Computed values

Within DFT (PBEsol), a neutral missing Se atom (v_Se) (next to 1 Cd, 2 Mg and 1 Zn) in Mg₂CdZnSe₄ (Cm, monoclinic) (32-atom supercell, referenced to the pure elements) is found to have a defect formation energy of 3.31 eV.

Within DFT (PBEsol), NdCoSi₃(100) (I4mm, tetragonal) (d_slab = 6.1 Å) is found to have a surface energy σ of 1.57 J m-2.

Within MS0, Y₂SiSe(101) (I4₁/amd, tetragonal) (d_slab = 10.3 Å) (remark: doubtful: it includes the strain energy of another functional's geometry) is found to have a surface energy σ of 0.89 J m-2.

Within r2SCAN meta-GGA, MgPtGa₃ (I4mm, tetragonal) is found to have an electronic DOS in a window of about ±0.2 eV centered on the Fermi energy of 0.319 states/eV per atom.